| Compound | Theory | Shortest Zr–Al bond length between adsorbate and surface [angstrom] | Shortest C–Al bond length between adsorbate and surface [angstrom] | Longest Zr-C bond length in the adsorbate [angstrom] | r_max(C–C), adsorbate-internal bonds [angstrom] |
|---|---|---|---|---|---|
| ZrCp2 adsorbed on Al-terminated D023-ZrAl3(110) | rev-vdW-DF2 | 2.86 | 2.29 | 2.85 | 1.44 |